{"compound": "rhombohedral zinc metatitanate", "space_group": "No. 167", "method": "r2SCAN+rVV10", "magnetization M [μ_B/atom]": 0.00}
{"compound": "monoclinic Ag2Cs4Te3", "space_group": "No. 6", "method": "r2SCAN+rVV10", "magnetization M [μ_B/atom]": 0.00}
{"compound": "tetragonal Sn2GaLiN4", "space_group": "No. 121", "method": "HSE", "magnetization M [μ_B/atom]": 0.00}
{"compound": "hexagonal palladium monosulfide", "space_group": "No. 194", "method": "r²SCAN", "magnetization M [μ_B/atom]": 0.00}
{"compound": "cubic CuTi3", "space_group": "No. 223", "method": "GGA-PBEsol", "magnetization M [μ_B/atom]": 0.00}
{"compound": "Y4Si3H4Br4F10", "space_group": "P-1", "method": "r²SCAN", "magnetization M [μ_B/atom]": 0.00}
{"compound": "BiWSbO6", "space_group": "Pca21", "method": "r2SCAN+rVV10", "magnetization M [μ_B/atom]": 0.00}
{"compound": "GeSi5", "space_group": "Pmma", "method": "r2SCAN+rVV10", "magnetization M [μ_B/atom]": 0.00}
{"compound": "rhombohedral Nb3TiLaSr3O12", "space_group": "No. 166", "method": "r²SCAN", "magnetization M [μ_B/atom]": 0.00}
{"compound": "orthorhombic VTh2N3", "space_group": "No. 71", "method": "r²SCAN", "magnetization M [μ_B/atom]": 0.00}
{"compound": "trigonal In2Au3Lu", "space_group": "No. 164", "method": "r²SCAN", "magnetization M [μ_B/atom]": 0.00}
{"compound": "cubic Mg6PN3", "space_group": "No. 206", "method": "r²SCAN", "magnetization M [μ_B/atom]": 0.00}
{"compound": "orthorhombic Ga2FeN3", "space_group": "No. 31", "method": "r²SCAN", "magnetization M [μ_B/atom]": 0.00}
{"compound": "Y2ZnAs4", "space_group": "P-4m2", "method": "GGA-PBEsol", "magnetization M [μ_B/atom]": 0.00}
{"compound": "orthorhombic PtNiCo", "space_group": "No. 63", "method": "r²SCAN", "magnetization M [μ_B/atom]": 1.05}
{"compound": "cubic Hf3Si", "space_group": "No. 223", "method": "r²SCAN", "magnetization M [μ_B/atom]": 0.00}
{"compound": "tetragonal calcium dicarbide", "space_group": "No. 139", "method": "r²SCAN", "magnetization M [μ_B/atom]": 0.00}
{"compound": "rhombohedral RhCoMg2O6", "space_group": "No. 146", "method": "r²SCAN", "magnetization M [μ_B/atom]": 0.20}
{"compound": "Mn2SnO6", "space_group": "P-31m", "method": "r2SCAN+U", "magnetization M [μ_B/atom]": 0.67}
{"compound": "NaB12N12(N3)", "space_group": "Amm2", "method": "r2SCAN+rVV10", "magnetization M [μ_B/atom]": 0.00}
{"compound": "In2C3Te3", "space_group": "P-3m1", "method": "r2SCAN+rVV10", "magnetization M [μ_B/atom]": 0.00}
{"compound": "orthorhombic Bi3PbTl4", "space_group": "No. 25", "method": "r²SCAN", "magnetization M [μ_B/atom]": 0.00}
{"compound": "cubic Ir3RuSc4", "space_group": "No. 229", "method": "r²SCAN", "magnetization M [μ_B/atom]": 0.00}
{"compound": "monoclinic HfY2GeTe6", "space_group": "No. 12", "method": "r2SCAN+rVV10", "magnetization M [μ_B/atom]": 0.00}